First-principles data

crystal  space group  functional  effective polar-optical-phonon (POP) energy [meV]
Bi2OSe2  #129  phonons at Γ and the response to a field (r²SCAN+rVV10)  21